{"formula": "Ba₂CoUO₆", "sg": "Fm3̄m", "case": "(111) face, top layer half a layer of Co, then BaO₃", "xc": "r2SCAN+U", "mean tensile surface stress (τ11 + τ22)/2 [N/m]": -1.0}
{"formula": "Cu2GaAlSe2S2", "sg": "C2", "case": "F on S's site, in the growth that favours it most", "xc": "r2SCAN with HSE06 band edges", "ΔHf (EF = E_VBM + Eg/2) [eV]": 2.10}
{"formula": "La₂PdSb₂", "sg": "P6₃mc", "case": "(0001) face, top layer half a layer of La, then Sb, La and Pd and, on the other side, top layer half a layer of La, then Sb", "xc": "r2SCAN+rVV10", "mean E_surf [J m⁻²]": 1.39, "isotropic part of the mean tensile surface stress [N/m]": -0.2}
{"formula": "Li₅TlO₄", "sg": "P4₂/nmc", "case": "nitrogen atom occupying an oxygen lattice site, Wyckoff position 8g (0.25, 0.64, 0.02), chemical potential limit giving the lowest defect formation energy", "xc": "r2SCAN with HSE06 band edges", "formation energy at the VBM for charge state +3 [eV]": 1.29, "formation energy at the VBM for charge state +1 [eV]": 3.22, "formation energy at the VBM for charge state 0 [eV]": 4.76, "formation energy at the VBM for charge state -1 [eV]": 6.97}
{"formula": "gallium monoarsenide (GaAs)", "case": "silicon atom occupying an arsenic lattice site neighboring a selenium atom occupying an arsenic lattice site", "xc": "r²SCAN", "pair binding energy (Se_{As}⁺ + Si_{As}⁻ → (Se_{As}-Si_{As})⁰, energy released on pairing) [eV]": 0.28}
{"formula": "Ti₂Mo₂C₃", "sg": "C2/m", "xc": "r²SCAN", "distance between the nearest molybdenum and carbon atoms [angstrom]": 2.09, "distance between the nearest titanium and carbon atoms [angstrom]": 2.10}
{"formula": "β-divanadium pentoxide", "case": "nitrogen atom occupying an oxygen lattice site, on the 2e position, fractional coordinates 0.44, 0.25, 0.32", "xc": "r2SCAN+rVV10 with HSE06 band edges", "remark": "further charges may be stable", "(3+/2+) thermodynamic transition level above the valence band edge [eV]": 1.04, "(3+/2+) thermodynamic transition level below the conduction band edge [eV]": 1.85, "(2+/-) thermodynamic transition level above the valence band edge [eV]": 1.73, "(2+/-) thermodynamic transition level below the conduction band edge [eV]": 1.16}
{"formula": "D023 MnPd₃", "sg": "I4/mmm", "case": "(114) face, top layer MnPd₃, then MnPd₃", "xc": "r²SCAN", "surface energy [J m⁻²]": 1.51}
{"formula": "2H-tungsten(IV) selenide", "case": "hydrogen interstitial neighboring a molybdenum atom occupying a tungsten lattice site", "xc": "r²SCAN", "pair binding energy (Mo_{W}⁰ + Hᵢ⁺ → (Mo_{W}-Hᵢ)⁺, energy released on pairing) [eV]": 0.00, "pair binding energy (Mo_{W}⁰ + Hᵢ⁰ → (Mo_{W}-Hᵢ)⁰, energy released on pairing) [eV]": 0.18}
{"formula": "K₃Na₂SnP₃", "sg": "Cmce", "case": "nickel atom occupying a tin lattice site, optimal growth conditions for forming the defect", "xc": "r2SCAN+rVV10 with HSE06 band edges", "ΔHf (EF = E_VBM + Eg/2) [eV]": 1.82}
{"formula": "Sr2MnO4", "sg": "I4/mmm", "case": "(100) surface, ending in Sr2MnO4 over Sr2MnO4, from the bulk band edges", "xc": "r2SCAN+U", "conduction band minimum below the vacuum level [eV]": 3.25}
{"formula": "Cu₂InAlTe₄", "sg": "I4̄", "case": "(101) face, top layer Cu, then Te, from the bulk band edges", "xc": "r2SCAN+rVV10", "IP [eV]": 4.90}